[EAM (force field)] Co1 Cu1 Pt2 [Pmmm, No. 47]: frequency of the lowest Γ-point optical mode (negative values denote imaginary frequencies) = 71.44 cm-1
[DFT-r2SCAN] Cu1 In5 O8 [F-43m, No. 216], +1% uniaxial strain along [001]: N(E) within ~0.4 eV of E_F = 0.205 states/eV per atom, strain energy E_s = 0.370 meV atom⁻¹, uniaxial normal stress (compression negative) = 0.977 GPa
[DFT-PBE] Ca1 Hf1 O8 Ta2 [P2, No. 3], -1.6% uniaxial strain along [001]: atomic volume = 12.7 Å3/atom
[DFT-r2SCAN] O6 Pb1 Sc2 Sn1 [P4/mmm, No. 123]: atomic volume = 13.2 Å3/atom
[PET-MAD-S 1.6 (machine-learned potential)] GaIn3N4 [Pm], +2% biaxial strain in the (001) plane: strain energy E_s = 8.930 meV atom⁻¹, mean in-plane normal stress in the tension-positive convention = 4.891 GPa
[DFT-PBEsol] RbKAs2F12 [P-1], on the lattice of CsKAs2F12: mean distance to the closest neighbouring atom = 1.912 Å, average Rb-site bond length (12 nearest neighbors) = 3.109 Å
[DFT-PBE] YMn16Ga12 [I-43m]: maximum site-projected spin moment = 3.100 μ_B
[DFT-PBEsol] Al4 La1 [I4/mmm, No. 139]: density ρ = 3.948 g/cm3, mean distance to the closest neighbouring atom = 2.734 Å, unit cell dimension a = 4.295 Å, c = 11.26 Å, average La-site bond length (16 nearest neighbors) = 3.416 Å; vs lab value: density = 4.08 g/cm³ (tetragonal, X-ray density), a = 4.431, c = 10.23 Å (BaAl4 type)
[rVV10] 2H-WS2: CBM effective mass = 0.56 m₀
[PET-OMat-S (machine-learned potential)] Mg1 O6 Pt1 Sr3 [R-3c, No. 167], -0.8% uniaxial strain along [1-100]: strain energy E_s = 0.412 meV atom⁻¹, uniaxial normal stress (compression negative) = -1.193 GPa
[PBE0] TiSiO4 [F-43m], on the lattice of HfSiO4: calculated band gap = 5.92 eV
[Stillinger-Weber (force field)] Cd6 S5 Se1 [P3m1, No. 156], +1.6% biaxial strain in the (10-10) plane, other dimensions held: strain energy E_s = 5.795 meV atom⁻¹, mean in-plane normal stress in the tension-positive convention = 2.227 GPa